Calculated properties

[GGA-PBEsol] platinum cobalt tin sulfide (PtCo3SnS2) in R-3m, +0.8% [0001] uniaxial strain: calculated electronic band gap = 0.00 eV
[PET-OMat-S (machine-learned potential)] cesium barium zirconium sulfide (Cs2BaZrS4) in P-3m1 (remark: without LO-TO splitting): maximum zone-center phonon frequency (no LO-TO splitting) = 255 cm^-1
[GGA-PBE] yttrium oxide (Y2O3) in R-3c, biaxial ε∥ = -1.6%, (11-20) plane (remark: doubtful): hole conductivity effective mass (directional harmonic mean) = 1.786 mₑ
[GGA-PBE] Ni2GaBi intermetallic in Pmn21, biaxial ε∥ = +0.8%, (001) plane: near-Fermi-level density of states (DOS, window half-width ≈ 0.2 eV) = 0.593 states/eV per atom, strain energy = 0.585 meV/atom, mean biaxial stress (tension positive) = 0.837 GPa
[PET-MAD-S 1.6 (machine-learned potential)] Zr4CN3 in Pm-3m, biaxial ε∥ = +2.4%, (001) plane: volume per atom = 12.9 Å3/atom
[MS2] MnFe2Co2Ni7 intermetallic in P-4m2: calculated electronic band gap = 0.00 eV
[MS2] Nb2CSi in Pmmn, at 8 GPa: near-Fermi-level density of states (DOS, window half-width ≈ 0.2 eV) = 0.507 states/eV per atom
[GGA-PBEsol] ordered Hf0.5Zr0.25Ti0.25O2 in P-42m, biaxial ε∥ = -0.75%, (001) plane: out-of-plane strain ε⊥ for the (001) orientation = 0.570 %
[GGA-PBEsol] CoCd2 intermetallic in Fddd: near-Fermi-level density of states (DOS, window half-width ≈ 0.4 eV) = 0.690 states/eV per atom, spin polarisation near the Fermi level = -43.08 %, largest atomic spin magnetic moment = 1.173 μ_B
[GGA-PBEsol] hafnium cobalt nickel silicide (HfCoNiSi2) in P4/nmm: E_f = -0.84 eV per atom
[DFT-LDA] vanadium tungsten nitride (VWN2) in Imm2, -3% [100] uniaxial strain: calculated electronic band gap = 0.00 eV
[RPBE] Be3ZnO4 in Amm2: hole conductivity effective mass (directional harmonic mean) = 1.353 mₑ